TaBa2Li3N4 (C2/c, #15), (001) face, slab thickness = 14.4 Å | BEEF-vdW | ionization potential: 3.27 eV
TiCoSi (P31m), Lu substituting for Ti, 1 in 9 | DFT-HSE06 | substitution energy: 1.04 eV
V3Ni (Pm-3n), Bi substituting for Ni, 1 in 8 | DFT-PBEsol | substitution energy: 2.23 eV
Ga2Ru (Fddd, #70), Co_Ru center, 1 in every 16 substituted | DFT-r2SCAN | lattice constant a: 4.721 Å | lattice constant b: 8.179 Å | lattice constant c: 8.674 Å | mean distance from the doped site to its 10 nearest neighbours: 2.639 Å | change in volume per atom: -0.291 %
AlRhIrMg (F-43m, #216), (110) face, slab thickness = 10.7 Å | HSE12s (remark: doubtful) | density of states within about 0.2 eV of the Fermi level: 0.315 states/eV per atom
PtCaGeSi2 (I4mm, #107) | vdW-DF3-opt2 | density of states within about 0.4 eV of the Fermi level: 0.287 states/eV per atom
TaIr3 (R-3m), (0001) surface, 11.1 Å film | MS1 | work function: 5.45 eV
magnesium orthosilicate (Cmc2_1, #36), Pd_Si center, x_Pd = 25% | rev-vdW-DF2 (remark: doubtful) | calculated widest gap near the Fermi level: 1.653 eV [experiment: undoped Mg2SiO4 (forsterite, Pnma): band gap = 7.8 eV]
Ag3Co5 (Imm2, #44) | DFT-PBEsol | lattice constant a: 2.632 Å | lattice constant b: 17.06 Å | lattice constant c: 4.593 Å | density: 9.958 g/cm³ | mean distance to the nearest neighbour: 2.501 Å | shortest distance between two atoms: 2.429 Å
SnCoRh2 (I4/mmm, #139), (100) face, slab thickness = 6.0 Å | PBEsol+DMFT | largest lasting moment of a d shell in the paramagnet: 1.855 μB | largest instantaneous moment of a d shell: 2.000 μB
Bi3As5Se12 (Pm, #6) | DFT-PBEsol | volume: 25.8 Å³ per atom
ordered In0.5Al0.5P0.5As0.5 (I2_12_12_1, #24), Cd_Al center, 1 in every 8 substituted | DFT-r2SCAN | substitution energy: 1.82 eV
PtAg3 (I4/mmm) | MACE-MPA-0 (machine-learned potential) | shear modulus (Hill average): 37.00 GPa | Young's modulus (Hill average): 99.88 GPa | elastic constant C11: 140.6 GPa | elastic constant C12: 91.20 GPa | elastic constant C13: 98.35 GPa | elastic constant C33: 140.6 GPa
HfSSe (C2/c, #15), nanosheet, thickness of 2 layers | rev-vdW-DF2 | ionization potential: 6.00 eV
SrLa3Zn2 (P4/mmm), Mg substituting for Zn, 1 in 8 | BEEF-vdW (remark: doubtful: it includes the strain energy of another functional's geometry) | substitution energy: 0.55 eV
Al4Ti (I4/m, #87) | DFT-PBEsol | density: 3.261 g/cm³ | mean distance to the nearest neighbour: 2.733 Å | lattice constant a: 6.456 Å | lattice constant c: 3.806 Å | mean distance from Al to its 12 nearest neighbours: 2.828 Å